Compound; Symmetry; Case; Theory; Remark; Result
Mn₆IrNiN₂ (manganese iridium nickel nitride); P4/mmm, no. 123; under 5 GPa pressure; LDA; -; density of electronic states g(E) within roughly 0.2 eV on either side of the Fermi level 1.126 states/eV per atom
pyrochlore Cd₂Sb₂O₇; -; -; PBE+D3; doubtful: it includes the strain energy of another functional's geometry; formation energy from the elements -1.14 eV/atom